Calculated properties

amorphous SiO2 with 4.1 OH per nm², carrying the product of O-H* + Mo(NtBu)2(NMe2)2 → O-Mo(NtBu)2(NMe2)* + HNMe2, H2 adsorbed, 1.45 nm² cell, gas at 10 Pa
functional: transition-state theory on HSE06-D3(BJ)//r2SCAN+rVV10
remark: not checked against measurements; one patch of a glass that a learned potential made; the slab has a lower form
common logarithm of the fraction of sites occupied by the intact molecule at equilibrium at 250 °C, disregarding reactions: -7.3

NH2/NH-terminated amorphous Si3N4 (4.3 NH2/nm², 4.3 NH/nm²), reaction Ru(tmm)(CO)3 → Ru(tmm)(CO)2* + CO (Ru(tmm)(CO)3 = tricarbonyl(trimethylenemethane)ruthenium) at a full inhibitor layer of butylamine (bound by BuNH2 → C4H11N*; 1.7 per nm²), supercell area of 1.16 nm²
functional: ωB97M-V//r2SCAN+rVV10
remark: not checked against measurements; an unconfirmed saddle; its edge-sharing tetrahedra may be unusually reactive; one patch of a glass that a learned potential made; the reference layer relaxed to a lower form; the slab has a lower form
ΔETS (vs. separated reactants): 0.97 eV
activation energy from the adsorbed state: 1.84 eV
ΔETS, inhibited minus uninhibited surface, each at its best site: 0.12 eV